Formula; Space group; Functional; G-modulus [GPa]; Modulus of elasticity [GPa]
Na2BeF4; Ama2; DFT (r2SCAN); 23; 59
trigonal Li8Sb; No. 164; DFT (r2SCAN); 16; 37
tetragonal BaIrSi3; No. 107; DFT (r2SCAN); 57; 146
rhombohedral Sc2TiB4N; No. 166; DFT (r2SCAN); 215; 487
rhombohedral NaBiTe2; No. 166; r²SCAN+rVV10; 19; 48
cubic Fe2AlSi; No. 225; DFT (r2SCAN); 144; 360
cubic PdGeS; No. 198; r²SCAN+rVV10; 66; 168
orthorhombic KNi2CoO6; No. 63; r²SCAN+U; 40; 103